Calculated properties

| Compound | System | Theory | Remark | Result |
|---|---|---|---|---|
| a-SiC:H (42 at.% H, Si40C44H60) | reaction Si-C + NH3 → Si-NH2 + H-C of one molecule with one Si-C bond, at one 1.91 Å bond picked as typical, with the attacked Si bonded to 4 C, and the leaving C to 1 H and 3 Si at angles of 107°, 111° and 115° to the bond, at the transition state | r2SCAN+rVV10 | the glass is a bond-switching model | imaginary vibrational frequency with the remaining glass atoms frozen 1226 cm-1; separation between the Si under attack and the departing C 2.62 Å; distance between the attacked Si and the N of the molecule 1.85 Å; r(N_mol···H_transferred) 1.22 Å; distance between the leaving-group carbon and the transferring hydrogen 1.39 Å |
| ordinary-density a-SiO2 constructed with a bond-switching algorithm | reaction Si-O + H2O → Si-OH + H-O of one molecule with one Si-O bond, at one 1.63 Å bond picked for a low transition state, with the attacked Si bonded to 4 O, and the leaving O to 2 Si at an angle of 130° to the bond, at the transition state | r2SCAN+rVV10 | the glass is a bond-switching model | imaginary vibrational frequency with the remaining glass atoms frozen 857 cm-1; separation between the Si under attack and the departing O 1.98 Å; distance between the attacked Si and the O of the molecule 1.73 Å; r(O_mol···H_transferred) 1.12 Å; distance between the leaving-group oxygen and the transferring hydrogen 1.32 Å |
| porous organosilicate glass (SiCOH) with a CH3:Si ratio of 2:3 (Si27C18O45H54 model) | reaction Si-CH3 + HF → Si-F + CH4 of one molecule with one Si-CH3 bond, at one 1.83 Å bond picked as typical, with the attacked Si bonded to 3 O and 1 C, and the leaving C to 3 H and 1 Si at angles of 110°, 110° and 112° to the bond, at the transition state | r2SCAN+rVV10 | the glass is a bond-switching model | imaginary vibrational frequency with the remaining glass atoms frozen 745 cm-1; separation between the Si under attack and the departing C 2.08 Å; distance between the attacked Si and the F of the molecule 1.92 Å; r(F_mol···H_transferred) 1.22 Å; distance between the leaving-group carbon and the transferring hydrogen 1.31 Å |
| amorphous GeO2 | reaction Ge-O + H2 → Ge-H + H-O of one molecule with one Ge-O bond, at one 1.76 Å bond picked as typical, with the attacked Ge bonded to 4 O, and the leaving O to 2 Ge at an angle of 126° to the bond, at the transition state | r2SCAN+rVV10 | a learned potential made the glass; reducing the cations instead may be far more favourable | imaginary vibrational frequency with the remaining glass atoms frozen 1291 cm-1; separation between the Ge under attack and the departing O 1.94 Å; Ge(attacked)–H(attacking, from the molecule) distance 1.80 Å; distance between the molecule's attacking and transferred hydrogen atoms 1.09 Å; distance between the leaving-group oxygen and the transferring hydrogen 1.20 Å |
| organosilica glass (SiCOH) with equimolar CH3 and Si (model composition Si22C22O33H66) | reaction Si-CH3 + HF → Si-F + CH4 of one molecule with one Si-CH3 bond, at one 1.85 Å bond picked for a low transition state, with the attacked Si bonded to 2 O and 2 C, and the leaving C to 3 H and 1 Si at angles of 111°, 111° and 113° to the bond, at the transition state | r2SCAN+rVV10 | the glass is a bond-switching model | imaginary vibrational frequency with the remaining glass atoms frozen 626 cm-1; separation between the Si under attack and the departing C 2.11 Å; distance between the attacked Si and the F of the molecule 2.00 Å; r(F_mol···H_transferred) 1.26 Å; distance between the leaving-group carbon and the transferring hydrogen 1.27 Å |
| hydrogenated amorphous silicon carbonitride (SiCN:H) with 21% H (modelled as Si46N32C26H28) | reaction Si-C + H2O → Si-OH + H-C of one molecule with one Si-C bond, at one 1.92 Å bond picked as typical, with the attacked Si bonded to 1 H, 1 N and 2 C, and the leaving C to 4 Si at angles of 97°, 111° and 119° to the bond, at the transition state | r2SCAN+rVV10 | the glass is a bond-switching model | imaginary vibrational frequency with the remaining glass atoms frozen 1305 cm-1; separation between the Si under attack and the departing C 2.35 Å; distance between the attacked Si and the O of the molecule 1.78 Å; r(O_mol···H_transferred) 1.23 Å; distance between the leaving-group carbon and the transferring hydrogen 1.43 Å |
| hydrogenated amorphous silicon carbonitride (SiCN:H) with 39% H (modelled as Si36N22C28H54) | reaction Si-H + H2S → Si-SH + H2 of one molecule with one Si-H bond, at one 1.49 Å bond picked for a low transition state, with the attacked Si bonded to 1 H, 2 N and 1 C, and the leaving H to 1 Si, at the transition state | r2SCAN+rVV10 | the glass is a bond-switching model; other bonds change too | imaginary vibrational frequency with the remaining glass atoms frozen 83 cm-1; separation between the Si under attack and the departing H 2.58 Å; distance between the attacked Si and the S of the molecule 3.22 Å; r(S_mol···H_transferred) 2.49 Å; distance of the transferred hydrogen atom from the leaving hydrogen atom 0.75 Å |
| HfSiO4 glass | reaction Hf-O + H2O → Hf-OH + H-O of one molecule with one Hf-O bond, at one 1.98 Å bond picked as typical, with the attacked Hf bonded to 6 O, and the leaving O to 1 Si and 1 Hf at an angle of 134° to the bond, at the transition state | r2SCAN+rVV10 | a learned potential made the glass; other bonds change too; the attacked bond doesn't fully break | imaginary vibrational frequency with the remaining glass atoms frozen 214 cm-1; separation between the Hf under attack and the departing O 2.15 Å; distance between the attacked Hf and the O of the molecule 2.15 Å; r(O_mol···H_transferred) 2.08 Å; distance between the leaving-group oxygen and the transferring hydrogen 0.97 Å |
| phosphosilicate glass with one P to eight Si (modelled as Si32P4O74) | reaction P=O + HF → P(F)-OH of one molecule with one P=O bond, at one 1.46 Å bond picked as typical, with the attacked P bonded to 4 O, and the double bond's O to 1 P, at the transition state | r2SCAN+rVV10 | the glass is a bond-switching model | imaginary vibrational frequency with the remaining glass atoms frozen 309 cm-1; distance from the attacked P to the double bond's O 1.55 Å; distance between the attacked P and the F of the molecule 2.22 Å; r(F_mol···H_transferred) 1.45 Å; distance from the double bond's O to the transferred H 1.04 Å |
| fluorosilicate glass (SiOF) with 7% F (modelled as Si36F8O68) | reaction Si-O + HCl → Si-Cl + H-O of one molecule with one Si-O bond, at one 1.62 Å bond picked for a low product, with the attacked Si bonded to 1 F and 3 O, and the leaving O to 2 Si at an angle of 135° to the bond, at the transition state | r2SCAN+rVV10 | the glass is a bond-switching model | imaginary vibrational frequency with the remaining glass atoms frozen 251 cm-1; separation between the Si under attack and the departing O 1.78 Å; distance between the attacked Si and the Cl of the molecule 2.46 Å; r(Cl_mol···H_transferred) 1.68 Å; distance between the leaving-group oxygen and the transferring hydrogen 1.11 Å |
| Si52N56H16 model of Si-rich a-SiN:H with 13% hydrogen content | reaction Si-H + H2O → Si-OH + H2 of one molecule with one Si-H bond, at one 1.48 Å bond picked as typical, with the attacked Si bonded to 1 H and 3 N, and the leaving H to 1 Si, at the transition state | r2SCAN+rVV10 | the glass is a bond-switching model | imaginary vibrational frequency with the remaining glass atoms frozen 1267 cm-1; separation between the Si under attack and the departing H 1.75 Å; distance between the attacked Si and the O of the molecule 1.79 Å; r(O_mol···H_transferred) 1.16 Å; distance of the transferred hydrogen atom from the leaving hydrogen atom 1.07 Å |
| amorphous Si-O-C network in which 9% of the atoms are C and none are H (model stoichiometry Si42C10O64) | reaction Si-O + HCl → Si-Cl + H-O of one molecule with one Si-O bond, at one 1.67 Å bond picked as typical, with the attacked Si bonded to 3 O and 1 C, and the leaving O to 2 Si at an angle of 131° to the bond, at the transition state | r2SCAN+rVV10 | the glass is a bond-switching model | imaginary vibrational frequency with the remaining glass atoms frozen 94 cm-1; separation between the Si under attack and the departing O 1.90 Å; distance between the attacked Si and the Cl of the molecule 2.65 Å; r(Cl_mol···H_transferred) 1.75 Å; distance between the leaving-group oxygen and the transferring hydrogen 1.04 Å |
| a-Si:H with 10 at.% H (H12Si108 model) | reaction Si-H + HF → Si-F + H2 of one molecule with one Si-H bond, at one 1.49 Å bond picked for a low transition state, with the attacked Si bonded to H at 1.49, H at 1.49, Si at 2.30 and Si at 2.30 Å, and the leaving H to Si at 1.49 Å, the 1st of 2 such, at the transition state | r2SCAN+rVV10 | a learned potential made the glass; other bonds change too; the highest of 2 saddles | imaginary vibrational frequency with the remaining glass atoms frozen 157 cm-1; separation between the Si under attack and the departing H 1.64 Å; distance between the attacked Si and the F of the molecule 2.74 Å; r(F_mol···H_transferred) 1.27 Å; distance of the transferred hydrogen atom from the leaving hydrogen atom 0.92 Å |
| SiOCN (amorphous, 11 at% H, model formula Si40O40N18C10H14) | reaction Si-C + H2O → Si-OH + H-C of one molecule with one Si-C bond, at one 1.98 Å bond picked for a low transition state and for a low product, with the attacked Si bonded to 2 O, 1 N and 1 C, and the leaving C to 2 H and 2 Si at angles of 97°, 109° and 140° to the bond, at the transition state | r2SCAN+rVV10 | the glass is a bond-switching model | imaginary vibrational frequency with the remaining glass atoms frozen 322 cm-1; separation between the Si under attack and the departing C 2.47 Å; distance between the attacked Si and the O of the molecule 1.80 Å; r(O_mol···H_transferred) 1.02 Å; distance between the leaving-group carbon and the transferring hydrogen 1.88 Å |
| Hf2Si2O5N2 glass | reaction Hf-N + H2O → Hf-OH + H-N of one molecule with one Hf-N bond, at one 2.08 Å bond picked as typical, with the attacked Hf bonded to 5 O and 2 N, and the leaving N to 1 Si and 2 Hf at angles of 106° and 122° to the bond, at the transition state | r2SCAN+rVV10 | a learned potential made the glass; other bonds change too; the attacked bond doesn't fully break | imaginary vibrational frequency with the remaining glass atoms frozen 606 cm-1; separation between the Hf under attack and the departing N 2.20 Å; distance between the attacked Hf and the O of the molecule 2.76 Å; r(O_mol···H_transferred) 1.24 Å; distance between the leaving-group nitrogen and the transferring hydrogen 1.27 Å |
| organosilicate glass (SiCOH) with CH3/Si = 1/3 (Si30C10O55H30 model) | reaction Si-CH3 + HF → Si-F + CH4 of one molecule with one Si-CH3 bond, at one 1.84 Å bond picked for a low transition state, with the attacked Si bonded to 3 O and 1 C, and the leaving C to 3 H and 1 Si at angles of 110°, 111° and 112° to the bond, at the transition state | r2SCAN+rVV10 | the glass is a bond-switching model | imaginary vibrational frequency with the remaining glass atoms frozen 693 cm-1; separation between the Si under attack and the departing C 2.06 Å; distance between the attacked Si and the F of the molecule 1.96 Å; r(F_mol···H_transferred) 1.25 Å; distance between the leaving-group carbon and the transferring hydrogen 1.30 Å |
| non-crystalline SiOₓ of composition x = 1.5 (Si44O66 cell) | reaction Si-Si + HF → Si-F + H-Si of one molecule with one Si-Si bond, at one 2.34 Å bond picked as typical, with the attacked Si bonded to 2 O and 2 Si, and the leaving Si to 4 Si at angles of 96°, 97° and 104° to the bond, at the transition state | r2SCAN+rVV10 | the glass is a bond-switching model; other bonds change too | imaginary vibrational frequency with the remaining glass atoms frozen 577 cm-1; separation between the attacked Si and the departing Si 2.65 Å; distance between the attacked Si and the F of the molecule 2.61 Å; r(F_mol···H_transferred) 1.43 Å; distance between the leaving-group silicon and the transferring hydrogen 1.65 Å |
| HfO2 glass | reaction Hf-O + H2O → Hf-OH + H-O of one molecule with one Hf-O bond, at one 1.92 Å bond picked for a low transition state and for a low product, with the attacked Hf bonded to 7 O, and the leaving O to 2 Hf at an angle of 113° to the bond, at the transition state | r2SCAN+rVV10 | a learned potential made the glass; other bonds change too; the attacked bond doesn't fully break | imaginary vibrational frequency with the remaining glass atoms frozen 497 cm-1; separation between the Hf under attack and the departing O 2.02 Å; distance between the attacked Hf and the O of the molecule 2.58 Å; r(O_mol···H_transferred) 1.20 Å; distance between the leaving-group oxygen and the transferring hydrogen 1.20 Å |
| amorphous SiO2 containing one OH for every six silicon atoms (simulated as Si36O75H6) | reaction Si-OH + H2O → Si-OH + H2O of one molecule with one Si-OH bond, at one 1.6 Å bond picked as typical, with the attacked Si bonded to 4 O, and the leaving O to 1 H and 1 Si at an angle of 126° to the bond, at the transition state | r2SCAN+rVV10 | the glass is a bond-switching model | imaginary vibrational frequency with the remaining glass atoms frozen 983 cm-1; separation between the Si under attack and the departing O 1.78 Å; distance between the attacked Si and the O of the molecule 1.81 Å; r(O_mol···H_transferred) 1.29 Å; distance between the leaving-group oxygen and the transferring hydrogen 1.14 Å |
| CaMgSi2O6 glass | reaction Si-O + H2O → Si-OH + H-O of one molecule with one Si-O bond, at one 1.7 Å bond picked for a low transition state, with the attacked Si bonded to 5 O, and the leaving O to 2 Si at an angle of 126° to the bond, at the transition state | r2SCAN+rVV10 | a learned potential made the glass; other bonds change too | imaginary vibrational frequency with the remaining glass atoms frozen 162 cm-1; separation between the Si under attack and the departing O 1.95 Å; distance between the attacked Si and the O of the molecule 2.20 Å; r(O_mol···H_transferred) 1.23 Å; distance between the leaving-group oxygen and the transferring hydrogen 1.14 Å |
| amorphous Si2N2O | reaction Si-O + HF → Si-F + H-O of one molecule with one Si-O bond, at one 1.61 Å bond picked as typical, with the attacked Si bonded to 3 O and 1 N, and the leaving O to 2 Si at an angle of 122° to the bond, at the transition state | r2SCAN+rVV10 | a learned potential made the glass; other bonds change too; the highest of 2 saddles; the attacked bond doesn't fully break | imaginary vibrational frequency with the remaining glass atoms frozen 333 cm-1; separation between the Si under attack and the departing O 1.67 Å; distance between the attacked Si and the F of the molecule 2.64 Å; r(F_mol···H_transferred) 1.31 Å; distance between the leaving-group oxygen and the transferring hydrogen 1.14 Å |
| hydrogenated amorphous silicon nitride (SiN:H) with 20% H (modelled as Si44N62H26) | reaction Si-N + H2 → Si-H + H-N of one molecule with one Si-N bond, at one 1.71 Å bond picked as typical, with the attacked Si bonded to 4 N, and the leaving N to 3 Si at angles of 111° and 131° to the bond, at the transition state | r2SCAN+rVV10 | the glass is a bond-switching model; other bonds change too; the highest of 2 saddles; the attacked bond doesn't fully break | imaginary vibrational frequency with the remaining glass atoms frozen 451 cm-1; separation between the Si under attack and the departing N 1.81 Å; Si(attacked)–H(attacking, from the molecule) distance 2.43 Å; distance between the molecule's attacking and transferred hydrogen atoms 1.18 Å; distance between the leaving-group nitrogen and the transferring hydrogen 1.16 Å |
| Al2O3 glass | reaction Al-O + HBr → Al-Br + H-O of one molecule with one Al-O bond, at one 1.74 Å bond picked as typical, with the attacked Al bonded to 4 O, and the leaving O to 3 Al at angles of 114° and 116° to the bond, at the transition state | r2SCAN+rVV10 | a learned potential made the glass; other bonds change too; the highest of 2 saddles; the attacked bond doesn't fully break; a higher saddle may lie on the way; the search may have missed a lower form | imaginary vibrational frequency with the remaining glass atoms frozen 876 cm-1; separation between the Al under attack and the departing O 1.75 Å; distance between the attacked Al and the Br of the molecule 2.90 Å; r(Br_mol···H_transferred) 1.71 Å; distance between the leaving-group oxygen and the transferring hydrogen 2.71 Å |
| SiBCN (amorphous, 8 at% H, model formula Si28B24N54C8H10) | reaction B-N + NH3 → B-NH2 + H-N of one molecule with one B-N bond, at one 1.51 Å bond picked for a low product, with the attacked B bonded to 3 N, and the leaving N to 1 B and 2 Si at angles of 96° and 105° to the bond, at the transition state | r2SCAN+rVV10 | the glass is a bond-switching model; other bonds change too; the search may have missed a lower form | imaginary vibrational frequency with the remaining glass atoms frozen 1332 cm-1; separation between the B under attack and the departing N 2.81 Å; distance between the attacked B and the N of the molecule 2.15 Å; r(N_mol···H_transferred) 1.27 Å; distance between the leaving-group nitrogen and the transferring hydrogen 1.44 Å |